Calculated properties

Q: What does DFT-HSE06 give for an O vacancy with added 2 H near the interface of SiO2 on Si(001) (model 2) (1.4 Å from interface 1 on the amorphous SiO2 side) (remark: one site in one model; one charge is only metastable; the passivant doesn't stay bonded at the defect; this method missed its lab check)?
A: The +2/0 trap level above the silicon valence band edge is -1.30 eV and the +1/0 trap level above the silicon valence band edge is -3.22 eV.

Task: estimate the DFT-r2SCAN result for a near-interface Si vacancy with added H at Si4O5N2 on Si(001) (1.0 Å from interface 1 on the Si side) (remark: one site in one model; one charge is only metastable; the passivant doesn't stay bonded at the defect; the defect moves or rebonds away from this site; the same calculation in HSE06 missed its lab check).
Answer: +2/+1 trap level above the silicon valence band edge -1.68 eV

Task: estimate the HISS result for a Si vacancy with added 2 H near the interface of Si2N2O on Si(001) (3.5 Å into the Si from interface 1) (remark: one site in one model; one charge is only metastable; an unsure charge correction; a broken-symmetry spin state; the same calculation in HSE06 missed its lab check).
Answer: +2/+1 trap level above the silicon valence band edge -0.02 eV

Q: What does DFT-HSE06 give for an O vacancy near the interfaces of HfO2 over SiO2 on Si(001) (2.8 Å from the second SiO2/HfO2 interface, numbered 3, into amorphous HfO2, 4 Hf bonded) (remark: one site in one model; one charge is only metastable; the defect moves or rebonds away from this site; a nearby site is lower; a lower state of another sort isn't counted; a lower structure may be missing; this method missed its lab check)?
A: The +2/+1 trap level above the silicon valence band edge is 1.15 eV, the (+2/+1) charge transition level below the CBM of Si is -0.02 eV, the +2/+1 CTL referenced to the VBM of amorphous HfO2 is 4.37 eV, the conduction band minimum of amorphous HfO2 minus the (+2/+1) charge transition level is 1.18 eV, the +2/+1 CTL referenced to the VBM of amorphous SiO2 is 5.01 eV and the conduction band minimum of amorphous SiO2 minus the (+2/+1) charge transition level is 2.47 eV.

Task: estimate the HISS result for a silicon vacancy close to the Si(001)/Al2O3 interface (0.4 Å into the Si from interface 2, the lower (001) face of Si against Al2O3, at a site bonded to 2 O + 2 Si) (remark: one site in one model; one charge is only metastable; includes a wider rearrangement of the stack; the carrier is trapped on other atoms nearby; its rebonding leaves an atom further out short of a bond; not converged with the cell's size; the same calculation in HSE06 missed its lab check).
Answer: +2/+1 trap level above the silicon valence band edge -0.30 eV

Q: What does HISS give for an O vacancy near the interfaces of ZrO2 over SiO2 on Si(001) (d = 0.4 Å into a-SiO2 from the second SiO2–ZrO2 interface (#3), site coordinated by 1 Si and 2 Zr) (remark: one site in one model; a metastable level in HSE06; not converged with the cell's size; the same calculation in HSE06 missed its lab check)?
A: The +2/+1 trap level above the silicon valence band edge is 0.94 eV.

Task: estimate the HISS result for a silicon vacancy close to the Si(111)/Si3N4 interface (0.7 Å from interface 1 into the Si, bonds to 1 N and 3 Si) (remark: one site in one model; a nearby site is lower; a lower state of another sort isn't counted; the defect moves or rebonds away from this site; includes a wider rearrangement of the stack; the same calculation in HSE06 missed its lab check).
Answer: +1/0 trap level above the silicon valence band edge 0.76 eV